DFT results

Formula & Space group & System & Functional & Remark & Electron affinity (EA) [eV] \\
\hline
C6 Fe1 N6 Sn2 & P$\bar{3}$, trigonal & two-dimensional (2D) nanosheet, 2L & rVV10 & - & 1.80 \\
Al1 As1 Ga2 Se3 (010) surface & Cm, monoclinic & 3.9 Å thick layer & HSE06 & - & 3.13 \\
tristrontium diarsenide (0001) surface & P$\bar{3}$m1, trigonal & 6.7 Å thick layer & WC & - & 1.02 \\
Lu2 Mo1 O6 (101) surface & I$\bar{4}$2m, tetragonal & 3.9 Å thick layer & WC & - & 2.95 \\
ordered Sc$_{0.75}$Ga$_{0.25}$N (010) surface & C2/m, monoclinic & 6.2 Å thick layer & r²SCAN & - & 2.20 \\
In5N3P2 & R3m & (11-20) surface, 7.5 Å film & LDA & - & 4.89 \\
HfZrSnS6 & R3 & sheet, 2 layers & HSE12 & - & 5.61 \\
As3 Ga1 In2 (100) surface & Cmc2$_1$, orthorhombic & 4.1 Å thick layer & HSE06 & - & 3.22 \\
ThSe2Cl2 & C2/m & sheet, 3 layers & MGGAC & - & 4.36 \\
orthorhombic copper cadmium germanium selenide (110) surface & - & 10.4 Å thick layer & HISS & - & 3.66 \\
Ge1 Pb4 Te5 (110) surface & I4, tetragonal & 7.1 Å thick layer & HSE06 & - & 3.25 \\
Ag1 S1 Sc1 Se2 Sr1 (110) surface & Cmcm, orthorhombic & 7.7 Å thick layer & MS1 & - & 2.88 \\
LuTlS2 & R-3m & (11-20) surface, 7.7 Å film & HSE06 & - & 2.87 \\
Cs2 F6 Rb1 Sc1 & - & (110)-cut slab, ca. 13 Å thick, in the ordered crystal's own setting & HISS+SOC & - & 1.17 \\
As4 Fe1 (110) surface & C2/m, monoclinic & 10.5 Å thick layer & r²SCAN & - & 4.91 \\
As1 S2 Sb2 & - & two-dimensional (2D) nanosheet & r²SCAN & - & 3.42 \\
Al2 As1 In3 Sb4 (100) surface & C2, monoclinic & 14.9 Å thick layer & HSE06 & - & 3.84 \\
Ga5N2P2Sb & R3m & (11-20) surface, 5.5 Å film & PBEsol & - & 4.54 \\
TlF3 & Pnma & (010) surface, 10.6 Å film & PBEsol & - & 7.76 \\
RbZnP & P63/mmc & (11-20) surface, 10.1 Å film & PBEsol+U & - & 2.49 \\
Ga2 S1 Si1 (110) surface & I$\bar{4}$2d, tetragonal & 9.8 Å thick layer & PBEsol & - & 4.36 \\
Cd3 Pb1 S4 (010) surface & Cm, monoclinic & 4.2 Å thick layer & LDA & - & 3.58 \\
CdZnS2 & Pmn21 & (110) surface, 10.2 Å film & N12-SX & - & 3.50 \\
Cl1 Sb1 Se1 & P3m1, trigonal & two-dimensional (2D) nanosheet, 2L & HSE06+D3(BJ) & doubtful & 4.27 \\
Ge5 S2 Se2 Te1 (010) surface & Cm, monoclinic & 3.9 Å thick layer & HISS+SOC & - & 3.76 \\
Ga1 O2 Tl1 (010) surface & Ima2, orthorhombic & 12.0 Å thick layer & HSE06 & - & 2.23 \\
HgAs2 & P-3m1 & (11-20) surface, 9.2 Å film & PBEsol & - & 4.15 \\
S10 Sn3 V2 & C2/m, monoclinic & two-dimensional (2D) nanosheet, 2L & r²SCAN & - & 6.33 \\
Hg1 Mg2 Se5 Zn2 (11$\bar{2}$0) surface & R3m, rhombohedral & 4.1 Å thick layer & r²SCAN & - & 3.55 \\
Hf1 S1 Se9 Sn4 & - & two-dimensional (2D) nanosheet & HSE06 & doubtful & 5.41 \\
O1 S2 Y2 (001) surface & P2$_1$/c, monoclinic & 6.7 Å thick layer & GAM & - & 3.35 \\
Se6 Ti2 Zr1 & - & neutral Ti monovacancy (V$_{\mathrm{Ti}}$) in a sheet, supercell size: 27 atoms & HSE06 & doubtful & 4.98 \\